When Sc on Mg's site next to a vacancy of O in MgO (Fm-3m) (charge 0, spin 1/2, about C2v symmetry, nucleus: Sc with 5 O at 2.13 to 2.25 Å, part of the defect and with the most spin) is calculated with HSE (remark: not checked against measurements), the nuclear quadrupole coupling constant of ⁴⁵Sc is 6.38 MHz and the EFG asymmetry (Vxx − Vyy)/Vzz is 0.32.
We ran PBEsol on HSE06 geometries on the (Fe_Ga–Sc_Ga) defect complex in alpha-GaN (charge 0, spin 5/2, about C1 symmetry, nucleus: Sc with 4 N at 2.05 to 2.07 Å, part of the defect, 3.21 Å from the atom with the most spin) (remark: not checked against measurements) and found that its nuclear quadrupole coupling constant of ⁴⁵Sc is -5.45 MHz.
When the (N_O–Sc_Hf) defect complex in HfZrO4 (hafnium zirconium oxide) (Pc) (polar orthorhombic phase, Hf and Zr in alternate (001) planes, charge +1, spin 1/2, on the O site with 2 Hf and 1 Zr at a mean 2.11 Å, about C1 symmetry, nucleus: Sc with 6 O at 2.00 to 2.27 Å and 1 N at 2.08 Å, part of the defect, 2.08 Å from the atom with the most spin) is calculated with PBEsol on HSE06 geometries (remark: not checked against measurements), the nuclear quadrupole coupling constant of ⁴⁵Sc is 24.1 MHz.